Simulation summary

When the (10-10) surface of La3ZnIn2 (P-3m1) (9.4 Å film) is calculated with r2SCAN+SOC, the work function is 3.13 eV.
When the tetragonal Fe<sub>4</sub>Al<sub>3</sub>Si (110) surface (P4/mmm, No. 123) (7.9 Å thick) is calculated with r2SCAN, the work function is 4.63 eV.
When the (10-10) surface of KPbBi (P63mc) (8.1 Å film) is calculated with MVS (remark: doubtful), the work function is 3.71 eV.
We ran r2SCAN+SOC on the (100) surface of HfV2P (Cmcm) (6.7 Å film) and found that its work function is 3.57 eV.
When the orthorhombic Sc<sub>2</sub>NiAs (010) surface (Amm2, No. 38) (9.1 Å thick) is calculated with PBEsol, the work function is 3.90 eV.
We ran PBEsol on the rhombohedral BaRhCu<sub>2</sub> (11-20) surface (R3m, No. 160) (8.6 Å thick) and found that its work function is 3.22 eV.
When a neutral Ta vacancy in a sheet of TaPdNiTe3 (36-atom cell) is calculated with vdW-DF-cx, the work function is 4.70 eV.
When the hexagonal TiPtGa (11-20) surface (P6<sub>3</sub>/mmc, No. 194) (4.4 Å thick) is calculated with LDA, the work function is 4.98 eV.
When the (100) surface of V7Ge (I4/mmm) (10.5 Å film) is calculated with r2SCAN+SOC, the work function is 4.62 eV.
We ran PBEsol on a (10-10)-cut slab of Pd<sub>6</sub>Sn<sub>2</sub>Si (around 12 Å in thickness, indices relative to the ordered structure's axes, outermost Pd exchanged for Ag) and found that its work function is 4.47 eV.
We ran GAM on the cubic TiNbVSn (110) surface (F-43m, No. 216) (9.1 Å thick) (remark: doubtful) and found that its work function is 4.17 eV.
We ran HISS on the tetragonal Ti<sub>4</sub>TaAl<sub>5</sub> (110) surface (P4/mmm, No. 123) (5.9 Å thick) and found that its work function is 4.23 eV.
We ran MS1 on the (11-20) surface of Ti2GaC (R-3m) (4.6 Å film) and found that its work function is 3.61 eV.
We ran HSE06 on the (100) surface of ZrTiSi4 (Pmma) (10.8 Å film) and found that its work function is 4.40 eV.
When the hexagonal YRh<sub>2</sub>Sn (10-10) surface (P6<sub>3</sub>/mmc, No. 194) (3.8 Å thick) is calculated with HSE06, the work function is 3.45 eV.
When the monoclinic Y<sub>4</sub>CuIn (010) surface (P2<sub>1</sub>/m, No. 11) (3.5 Å thick) is calculated with PBEsol, the work function is 2.91 eV.
We ran PBEsol on the orthorhombic Ba<sub>2</sub>Cu<sub>3</sub>O<sub>5</sub> (100) surface (Cmmm, No. 65) (7.9 Å thick) and found that its work function is 4.08 eV.
We ran r2SCAN on a (100) film of YPd2Au8 (about 7 Å thick (on the ordered crystal's own axes), with Cu for the outermost Au) and found that its work function is 4.61 eV.
When the tetragonal Ta<sub>2</sub>Ru (110) surface (P4/mmm, No. 123) (9.0 Å thick) is calculated with BEEF-vdW, the work function is 4.71 eV.
In experiments on Sn (β (white), I41/amd), the work function is 4.42 eV (photoelectric). When the bct tin (101) surface (I4/mmm, No. 139) (12.8 Å thick) is calculated with PBEsol, the work function is 4.08 eV.
When the orthorhombic YGeBi (001) surface (Cmcm, No. 63) (8.3 Å thick) is calculated with HSE06, the work function is 3.68 eV.
We ran HSE06 on a (001) film of Ta2Rh2In (about 8 Å thick (on the ordered crystal's own axes), with Nb for the outermost Ta) and found that its work function is 4.36 eV.
When the hexagonal Y<sub>3</sub>Pt<sub>2</sub>AgIn<sub>3</sub> (10-10) surface (P-62m, No. 189) (6.7 Å thick) is calculated with WC, the work function is 3.43 eV.
In experiments on BaB6 (Pm-3m), the work function is 3.45 eV (Richardson constant 16 A/cm2K2). We ran r2SCAN on a (311) slab of cubic barium hexaboride (BaB<sub>6</sub>) (Pm-3m, No. 221) (3.8 Å thick) and found that its work function is 3.20 eV.
We ran GAM on the orthorhombic Ni<sub>5</sub>Ga<sub>6</sub> (001) surface (Immm, No. 71) (11.9 Å thick) and found that its work function is 4.45 eV.
We ran optB88-vdW on a (100)-cut slab of NiAl<sub>2</sub> (t<sub>film</sub> ≈ 8 Å, surface ∥ parent {100}_tet, Si replacing the outermost Al) and found that its work function is 4.54 eV.
When the hexagonal MgSc<sub>2</sub>N (10-10) surface (P6<sub>3</sub>/mmc, No. 194) (13.9 Å thick) is calculated with PBEsol, the work function is 3.16 eV.
We ran WC on a (010) film of HfCo6Zn5 (about 12 Å thick ({110} on the underlying cubic axes), with In for the outermost Zn) (remark: doubtful) and found that its work function is 4.38 eV.
In the lab, ZrN (Fm-3m) shows a work function of 3.9 eV. We ran HSE06 on the (001) surface of rock-salt ZrN (Fm-3m) (9.1 Å film) and found that its work function is 1.88 eV.
We ran r2SCAN+SOC on the tetragonal Nb<sub>4</sub>WSi<sub>3</sub> (101) surface (I4/mcm, No. 140) (11.2 Å thick) and found that its work function is 4.04 eV.
We ran PBEsol on the (11-20) surface of Mo3RuCo2Si3 (P3m1) (5.9 Å film) and found that its work function is 4.47 eV.
When the orthorhombic TaNb<sub>2</sub>Mo<sub>3</sub> (100) surface (Pmma, No. 51) (9.1 Å thick) is calculated with HSE12s+SOC, the work function is 4.68 eV.